| formula | space group | system | theory | remark | minimum principal value of the onsite force-constant tensor Φ$_{ii}$ of the potassium atom [eV/Å²] | K self-force constant in the principal direction of intermediate stiffness [eV/Å²] | on-site IFC of K (stiffest axis) [eV/Å²] |
|---|---|---|---|---|---|---|---|
| β-trisilicon tetranitride | P6$_3$/m | K$_\text{Si}$, charge -3, K relaxed off the site, like an interstitial beside a vacancy | DFT (PBEsol) | its small supercell probably lowers the symmetry; rough, as a distortion around the defect is nearly unstable | 2.9 | 7.3 | 14.5 |
| zinc-blende indium(III) phosphide | - | K$_\text{In}$, charge -2, K relaxed off the site | DFT (r2SCAN) | - | 2.9 | 2.9 | 6.0 |